Calculated properties

| Formula | System | Functional | Remark | Result |
|---|---|---|---|---|
| O-vacancy center (2 adjacent O exchanged for 2 N) near the interface in model 2 of the all-amorphous SiO2-on-InGaZnO4 heterostructure | distance from interface 1 into the amorphous InGaZnO4: 3.2 Å | HSE06 | one site in one model; the glass itself may hold the carrier; a nearby site is lower; a lower state of another sort isn't counted; the defect moves or rebonds away from this site; includes a wider rearrangement of the stack; an unsure charge correction; this method missed its lab check | E(+4/0) − EV, with EV of amorphous InGaZnO4 2.31 eV |
| an O vacancy with added S near the interface of amorphous Al2O3 on amorphous InGaZnO4 | 0.7 Å into the amorphous InGaZnO4 from interface 2 | HSE06 | one site in one model; a metastable level; the glass itself may hold the carrier; a nearby site is lower; a lower state of another sort isn't counted; includes a wider rearrangement of the stack; this method missed its lab check | E(+2/+1) − EV, with EV of amorphous InGaZnO4 2.13 eV |